NaCaAs [F-43m, No. 216], temperature: 300; Boltzmann equation in PET-MAD, on a structure that the potential relaxed and DFT didn't; κ_C/(κ_P + κ_C) at room temperature (phonon BTE, ML potential): 2 %; 4ph share of the total scattering rate of heat-carrying phonons at room temperature (phonon BTE with an ML potential): 10 %; phonon mean-free-path at a normalised accumulated thermal conductivity of 0.5 at room temperature (Peierls–Boltzmann equation, ML interatomic potential): 16.9 nm
LiIn2SbSe2 [I-4m2, No. 119]; HSE06; calculated electronic band gap: 0.80 eV
PtIn2 [Fm-3m, No. 225]; r²SCAN; minimum over directions of the r2SCAN phonon-limited resistivity ρ at room temperature: 5.77 micro-ohm cm; resistivity anisotropy ρ_max/ρ_min (r2SCAN): 1; phonon-limited resistivity at 77 K from the Ziman formula (r2SCAN): 1.15 micro-ohm cm; r2SCAN phonon-limited TCR at room temperature: 0.35 % per K; Drude momentum relaxation time at room temperature calculated with r²SCAN: 13.4 fs; unscreened plasma frequency ω_p from the r²SCAN functional: 7.97 eV
K2Na(BF4)3 [P-3c1, No. 165]; r²SCAN+rVV10; static relative permittivity: 4.0